With r²SCAN, we obtain for Rh12GaB6 (space group No. 204) a Bader volume averaged over Rh sites of 14.2 Å^3, a Bader volume averaged over Ga sites of 11.5 Å^3 and a Bader volume averaged over B sites of 6.0 Å^3. Calculations on BaAg4Sn6 (space group No. 187) with r²SCAN yield a Bader volume averaged over Ba sites of 29.5 Å^3, a Bader volume averaged over Ag sites of 22.0 Å^3 and a Bader volume averaged over Sn sites of 26.6 Å^3. With r²SCAN+rVV10, we obtain for InAlTe3 (space group No. 14) a Bader volume averaged over In sites of 22.4 Å^3, a Bader volume averaged over Al sites of 8.6 Å^3 and a Bader volume averaged over Te sites of 46.1 Å^3. With r²SCAN+rVV10, we obtain for MnSbSe3 (space group Pnma) a Bader volume averaged over Mn sites of 11.3 Å^3, a Bader volume averaged over Sb sites of 23.6 Å^3 and a Bader volume averaged over Se sites of 28.1 Å^3. With r²SCAN, we obtain for MgNiBN (space group No. 129) a Bader volume averaged over Mg sites of 5.1 Å^3, a Bader volume averaged over Ni sites of 11.8 Å^3, a Bader volume averaged over B sites of 5.9 Å^3 and a Bader volume averaged over N sites of 16.9 Å^3. Calculations on Li3Tl3MgCl8 (space group No. 166) with r²SCAN+rVV10 yield a Bader volume averaged over Li sites of 3.7 Å^3, a Bader volume averaged over Tl sites of 29.5 Å^3, a Bader volume averaged over Mg sites of 5.6 Å^3 and a Bader volume averaged over Cl sites of 30.4 Å^3. Calculations on K8Co3O8 (space group No. 12) with r²SCAN+U yield a Bader volume averaged over K sites of 21.2 Å^3, a Bader volume averaged over Co sites of 20.0 Å^3 and a Bader volume averaged over O sites of 19.6 Å^3. Calculations on C15b Laves phase CaMgNi4 with r²SCAN yield a Bader volume averaged over Ca sites of 11.9 Å^3, a Bader volume averaged over Mg sites of 6.2 Å^3 and a Bader volume averaged over Ni sites of 16.4 Å^3.